Calculated properties

r2SCAN+rVV10 run on Ta ad-cluster of 3 atoms on Al(111), lowest form found, unreacted with the surface (remark: this method missed its lab check; includes a reaction with the surface) finished: detachment energy of one atom to an isolated adatom = 2.84 eV
r2SCAN+rVV10 run on Pt_6/TaC(100) (clean surface), lowest form found, unreacted with the surface (remark: this method missed its lab check; a larger cell may hold a lower, longer shape) finished: detachment energy of one atom to an isolated adatom = 0.67 eV
rev-vdW-DF2 run on Cu_4 on Si(111):CH3, one CH3 per outermost Si atom, lowest form found, unreacted with the surface (remark: the same calculation in r2SCAN+rVV10 missed its lab check; an atom lies within the surface; may include a change of the surface itself; includes the cost of raising sunken adatoms to the surface) finished: detachment energy of one atom to an isolated adatom = 0.87 eV
rev-vdW-DF2 run on 4-atom indium nucleus on α-cristobalite SiO2(101) bearing 4.9 single (non-geminal) silanols per nm², lowest form found, unreacted with the surface (remark: the same calculation in r2SCAN+rVV10 missed its lab check; may include a change of the surface itself; a larger cell may hold a lower, longer shape; the flat form isn't level) finished: detachment energy of one atom to an isolated adatom = 1.52 eV
r2SCAN+rVV10 run on a 4-atom Cu cluster on monolayer 1T-PtSe2, lowest form found, unreacted with the surface (remark: this method missed its lab check; rests on an intact structure that is metastable against reacting with the surface) finished: detachment energy of one atom to an isolated adatom = 0.87 eV
RPBE run on Rh_6/TiC(100) (clean surface), lowest form found, unreacted with the surface (remark: the same calculation in r2SCAN+rVV10 missed its lab check; a larger cell may hold a lower, longer shape; rests on an intact structure that is metastable against reacting with the surface) finished: detachment energy of one atom to an isolated adatom = 1.20 eV, fragmentation energy, N → 4 + 2 atoms, both fragments adsorbed = 1.22 eV, fragmentation energy, N → 3 + 3 atoms, both fragments adsorbed = 1.31 eV
PBEsol run on cluster of 3 Al atoms on the clean Ti termination of TiN(111), lowest form found, unreacted with the surface (remark: the same calculation in r2SCAN+rVV10 missed its lab check; the program warned about an electronic state; the slab's magnetism may be an artefact) finished: detachment energy of one atom to an isolated adatom = 0.94 eV
r2SCAN+rVV10 run on Ti4 cluster adsorbed on monolayer WS2, lowest form found, unreacted with the surface (remark: this method missed its lab check; rests on an intact structure that is metastable against reacting with the surface) finished: detachment energy of one atom to an isolated adatom = 1.11 eV, fragmentation energy, N → 2 + 2 atoms, both fragments adsorbed = 2.68 eV